According to BEEF-vdW, intermetallic Ir₇Rh₂(0001) surface [#162] (13.2 Å thick film) (remark: doubtful: it includes the strain energy of another functional's geometry) has a surface energy of 2.30 J/m². At the PET-OMAD-S (machine-learned potential) level, CdNa₂SiSe₃S [#8] shows a formation energy of -0.80 eV per atom. At the optPBE-vdW level, palladium aluminum germanide (Pd₇AlGe₂) [#139] shows a calculated band gap of 0.00 eV. At the HSE06 level, In₂Hg₄AuLiS₈ [#6] shows a formation energy of -0.49 eV per atom. At the LDA+U level, an isolated sheet of CdI2-type CoBr₂ (2-layer-thick film) shows a magnetic moment of 1.00 μB per atom. At the r2SCAN level, Ge3C5 [Cm] (remark: doubtful: the cell and its end members may not have kept one structure) shows an energy of mixing from Ge and C in the P63/mmc structure of 662.0 meV/atom. According to HSE06, a neutral Ag vacancy in BaAg2ZnF8 [P-1] (36-atom cell, from the pure elements) (remark: doubtful: it includes the strain energy of another functional's geometry) has a formation energy of 1.47 eV. At the PBEsol level, intermetallic Ta₂Pt [#140] shows a bulk modulus of 253 GPa. At the LDA level, a (100) slab of intermetallic TiPd (~11 Å thick, outermost Pd replaced by Au) shows a work function of 4.88 eV. At the HSE06 level, an isolated sheet of zirconium tin sulfide (ZrSnS₄) [#31] (2-layer-thick film) shows a calculated smallest direct gap of 1.733 eV and a hole mass (harmonic mean over directions) of 0.360 m_e. At the LDA level, stibnite Sb₂S₃ shows a calculated widest gap near the Fermi level of 1.183 eV and a calculated gap between filled and empty levels of 1.183 eV. Measurements on Sb2S3 (Pnma) find a band gap of 1.62 eV. According to PBEsol, scandium aluminum silicide (Sc₂AlSi₂) [#127] has a density of states within about 0.4 eV of the Fermi level of 0.381 states/eV per atom. At the r2SCAN level, ordered Ta₀.₂₅Nb₀.₇₅Pt₂ [#71] shows a formation energy of -0.76 eV per atom. According to HISS, a (100) film of MnAl3 (about 9 Å thick) has a calculated band gap of 0.00 eV. According to SevenNet-l3i5 (machine-learned potential), Fe3Si4 [C2/m] (remark: without LO-TO splitting) has a highest zone-center phonon of 465 cm⁻¹. According to BEEF-vdW, Ti substituting for Zr (next to 2 N and 2 Ru) in Zr4RuN2 [Cmcm] (1 in 16) has a density of states within about 0.4 eV of the Fermi level of 0.515 states/eV per atom. According to r2SCAN, intermetallic Mn₄RhCo₃(100) surface [#139] (6.1 Å thick film) has a density of states within about 0.2 eV of the Fermi level of 0.522 states/eV per atom, a spin polarisation near the Fermi level of -1.91 % and a largest spin moment on one atom of 3.824 μB. According to HSE06, neutral V_Hf in ordered Hf₀.₅Ti₀.₅SiO₄ [#21] (simulation box of 48 atoms) has a mean outward shift of the defect site's first shell of neighbours of 0.231 Å and a largest shift of a host atom of 0.563 Å. At the r2SCAN+rVV10 level, Ni3Au2In2 [R-3m] shows a density of states within about 0.2 eV of the Fermi level of 0.545 states/eV per atom. According to PBEsol, Ni₂Ba₆S₇O [#5] has a largest spin moment on one atom of 1.120 μB. At the SevenNet-l3i5 (machine-learned potential) level, intermetallic Fe₁₀GaSn₅ [#71] (remark: doubtful: it relaxed to a cell whose proportions differ from the given one's by over 8%) shows a volume of 14.7 Å³ per atom. According to PBEsol, Cu_Cr in intermetallic HfWCr₄ [#216] (substituted fraction x = 1/16) has a density of states within about 0.4 eV of the Fermi level of 0.955 states/eV per atom. According to WC, neutral Hᵢ in intermetallic Au₂Bi₃ [#194] (simulation box of 30 atoms) has a density of states within about 0.4 eV of the Fermi level of 0.368 states/eV per atom. At the r2SCAN+D3(BJ) level, a sheet of TaWS2Se2 [Cm] (1 layer) shows a density of states within about 0.2 eV of the Fermi level of 0.430 states/eV per atom.